DFT results

| Compound | Space group | System | Method | Density of states within about 0.2 eV of the Fermi level [states/eV per atom] |
|---|---|---|---|---|
| SnHfS2Se2 | C2 | on the lattice of SnPtS2Se2 | r2SCAN | 0.591 |
| SnCd3Te4 | R-3m | same cell size and shape as Pb3SnTe4 | BEEF-vdW | 0.243 |